[GGA-PBEsol] cubic SrCaCdGa (F-43m): room-temperature resistivity = 31.9 μΩ cm
[r2SCAN meta-GGA] Lu2SbTe (R3m), on the lattice of Y2SbTe: room-temperature resistivity = 130.1 μΩ cm
[r2SCAN meta-GGA] rhombohedral ordered LuTe0.5S0.5 (R-3m): room-temperature resistivity = 64.6 μΩ cm
[r2SCAN meta-GGA] orthorhombic Y2Ni2Sn (Immm): room-temperature resistivity = 38.8 μΩ cm
[GGA-PBEsol] TiVC (I41md): room-temperature resistivity = 56.0 μΩ cm
[GGA-PBEsol] tetragonal TaPd2Ga (P4/mmm): room-temperature resistivity = 17.3 μΩ cm
[r2SCAN meta-GGA] hexagonal Ti3IrPdIn3 (P-6): room-temperature resistivity = 135.3 μΩ cm
[r2SCAN meta-GGA] cubic YAuZnIn (F-43m), lattice fixed to that of ScAuZnIn: room-temperature resistivity = 12.2 μΩ cm
[GGA-PBEsol] tetragonal Sc3Ru2Zn (P4/mmm): room-temperature resistivity = 12.1 μΩ cm
[GGA-PBEsol] cubic Cu2P (Fm-3m): room-temperature resistivity = 6.7 μΩ cm
[r2SCAN meta-GGA] trigonal CoCuIn3 (P3m1), (11-20) in-plane biaxial strain of +3%, no out-of-plane cell relaxation: room-temperature resistivity = 13.7 μΩ cm
[r2SCAN meta-GGA] cubic TiZrMoIr (F-43m), lattice fixed to that of TiTaMoIr: room-temperature resistivity = 19.7 μΩ cm
[r2SCAN meta-GGA] rhombohedral YTa3Al8 (R3m): room-temperature resistivity = 52.1 μΩ cm
[GGA-PBEsol] Ni2In3 (P-3m1): room-temperature resistivity = 7.2 μΩ cm
[r2SCAN meta-GGA] monoclinic VW2N3 (Cm), lattice fixed to that of TaW2N3: room-temperature resistivity = 32.3 μΩ cm
[GGA-PBEsol] tetragonal AgTaW2Mo4 (P4/mmm): room-temperature resistivity = 24.8 μΩ cm